Formula & Case & Method & Remark & Initial-state O 1s binding-energy shift (relative to its element's mean in the defect-free film) [eV] & Initial-state O 1s binding-energy shift (relative to the same atom without the defect) [eV] \\
\hline
a-InGaO (In:Ga = 2:1) & O atom (bonded to 2 In and 1 Ga; 2.45 Å from the defect) at an O vacancy holding one H (charge +1; as H on metal; the missing O was bonded to 2 In and 2 Ga; nearest metals Ga at 2.0 Å, In at 2.0 Å, In at 2.2 Å, Ga at 2.5 Å and Ga at 3.7 Å) & r²SCAN & not checked against measurements; a learned potential made the glass; without the cell's charged background, about 0.2 eV higher per unit of positive charge; with the core hole its sign may differ & -0.22 & 0.26 \\
a-In–Ga–Zn–O with cation ratio In:Ga:Zn = 4:1:1 & O atom (bonded to 2 In and 1 Zn; 2.99 Å from the defect) at an O vacancy with one H 4.0 Å away (charge -1; as H on metal; the missing O was bonded to 4 In; the metals nearest to the vacant site are In at 1.7 Å, In at 1.9 Å, In at 2.0 Å, Zn at 3.7 Å and Ga at 3.8 Å) & r²SCAN & not checked against measurements; a learned potential made the glass; metals trap two of the electrons, and in HSE06 such forms are almost never as stable as charge +1; without the cell's charged background, about 0.2 eV higher per unit of positive charge; with the core hole its sign may differ & -0.16 & 0.19 \\
a-In–Ga–Zn–O with cation ratio In:Ga:Zn = 1:4:1 & O atom (bonded to 2 In, 1 Ga and 1 Zn; 3.75 Å from the defect) at interstitial H (charge -1; as H on metal; nearest metals Ga at 1.6 Å, Zn at 1.8 Å, Ga at 2.8 Å, Ga at 2.9 Å and In at 3.1 Å) & r²SCAN & not checked against measurements; a learned potential made the glass; usually not the lowest form at this charge; includes a lasting rearrangement of the glass; without the cell's charged background, about 0.2 eV higher per unit of positive charge; with the core hole its sign may differ & 0.16 & -0.10 \\
amorphous In-Ga-Zn oxide (In:Ga:Zn = 2:3:1) & O atom (bonded to 1 In and 2 Ga; 3.55 Å from the defect) at an O vacancy (charge 0; the missing O was bonded to 1 In and 2 Ga; nearest metals Ga at 1.6 Å, In at 1.7 Å, Ga at 2.2 Å, Zn at 2.9 Å and In at 3.1 Å) & r²SCAN & not checked against measurements; a learned potential made the glass; with the core hole its sign may differ & 0.34 & -0.28 \\
amorphous form of InGaZnO$_{4}$ & O atom (bonded to 2 In and 1 Ga; 3.51 Å from the defect) at an O vacancy with one H 2.1 Å away (charge -1; as H on metal; the missing O was bonded to 1 Ga and 2 Zn; the metals nearest to the vacant site are Zn at 1.4 Å, Ga at 1.6 Å, Zn at 2.8 Å, Zn at 3.4 Å and Zn at 3.6 Å) & r²SCAN & not checked against measurements; a learned potential made the glass; metals trap two of the electrons, and in HSE06 such forms are almost never as stable as charge +1; without the cell's charged background, about 0.2 eV higher per unit of positive charge; with the core hole its sign may differ & 0.06 & -0.02 \\
a-In–Ga–Zn–O with cation ratio In:Ga:Zn = 1:1:4 & O atom (bonded to 1 Ga and 2 Zn; 3.03 Å from the defect) at an O vacancy (charge 0; the missing O was bonded to 1 In and 2 Zn; nearest metals Zn at 1.6 Å, Zn at 1.7 Å, In at 1.8 Å, Zn at 2.8 Å and In at 3.0 Å) & r²SCAN & not checked against measurements; a learned potential made the glass; with the core hole its sign may differ & -0.76 & -0.27 \\
a-InZnO (In:Zn = 1:3) & O atom (bonded to 4 Zn; 2.51 Å from the defect) at an O vacancy with one H 2.2 Å away (charge -1; as H on metal; the missing O was bonded to 1 In and 3 Zn; the metals nearest to the vacant site are Zn at 1.6 Å, In at 1.9 Å, Zn at 2.1 Å, Zn at 2.2 Å and Zn at 3.2 Å) & r²SCAN & not checked against measurements; a learned potential made the glass; the structure isn't a minimum in HSE06; it may ionize in a larger cell; metals trap two of the electrons, and in HSE06 such forms are almost never as stable as charge +1; without the cell's charged background, about 0.2 eV higher per unit of positive charge; with the core hole its sign may differ & -0.05 & 0.10 \\
a-InZnO (In:Zn = 5:1) & O atom (bonded to 3 In; 3.83 Å from the defect) at an O vacancy holding one H (charge -1; as H on metal; the missing O was bonded to 3 In; nearest metals In at 1.7 Å, In at 1.9 Å, In at 2.3 Å, Zn at 3.0 Å and In at 3.8 Å) & r²SCAN & not checked against measurements; a learned potential made the glass; it may ionize in a larger cell; metals trap two of the electrons, and in HSE06 such forms are almost never as stable as charge +1; without the cell's charged background, about 0.2 eV higher per unit of positive charge; with the core hole its sign may differ & -0.55 & -0.04 \\
a-InZnO (In:Zn = 1:5) & O atom (bonded to 4 Zn; 2.66 Å from the defect) at interstitial H (charge -1; as a hydroxyl; nearest metals Zn at 2.4 Å, Zn at 2.4 Å, Zn at 2.5 Å, Zn at 2.6 Å and Zn at 2.6 Å) & r²SCAN & not checked against measurements; a learned potential made the glass; it may ionize in a larger cell; metals trap two of the electrons, and in HSE06 such forms are almost never as stable as charge +1; includes a lasting rearrangement of the glass; without the cell's charged background, about 0.2 eV higher per unit of positive charge; with the core hole its sign may differ & -0.07 & 0.00 \\
a-InGaO (In:Ga = 1:2) & O atom (bonded to 2 In and 1 Ga; to 1 In and 2 Ga without the defect; 2.57 Å from the defect) at an O vacancy holding one H (charge -1; as H on metal; the missing O was bonded to 3 Ga; nearest metals Ga at 1.9 Å, Ga at 2.2 Å, Ga at 2.5 Å, Ga at 2.5 Å and Ga at 2.9 Å) & r²SCAN & not checked against measurements; a learned potential made the glass; metals trap two of the electrons, and in HSE06 such forms are almost never as stable as charge +1; includes a lasting rearrangement of the glass; without the cell's charged background, about 0.2 eV higher per unit of positive charge; with the core hole its sign may differ & -0.43 & -0.51 \\
amorphous form of In$_{2}$O$_{3}$ & O atom (bonded to 3 In; 3.92 Å from the defect) at an O vacancy (charge 0; the missing O was bonded to 4 In; nearest metals In at 2.0 Å, In at 2.2 Å, In at 2.5 Å, In at 2.5 Å and In at 3.4 Å) & r²SCAN & not checked against measurements; a learned potential made the glass; it may ionize in a larger cell; with the core hole its sign may differ & -0.19 & 0.02 \\
amorphous form of Ga$_{2}$O$_{3}$ & O atom (neighbours Ga at 1.89 Å (which has 5 O), Ga at 1.90 Å (4 O), Ga at 1.99 Å (5 O), Ga at 2.10 Å (4 O); 3.97 Å from the defect) at an O vacancy holding one H (charge -1; as H on metal; the missing O was bonded to 3 Ga; nearest metals Ga at 1.6 Å, Ga at 1.9 Å, Ga at 2.1 Å, Ga at 3.2 Å and Ga at 3.4 Å) & r²SCAN & not checked against measurements; a learned potential made the glass; metals trap two of the electrons; without the cell's charged background, about 0.2 eV higher per unit of positive charge; with the core hole its sign may differ & 0.75 & -0.43 \\